Computed values

Task: estimate the Stillinger-Weber (force field) result for zinc-blende CdSe (space group F-43m).
Answer: relative energy vs. the wurtzite polymorph 0.00 meV atom⁻¹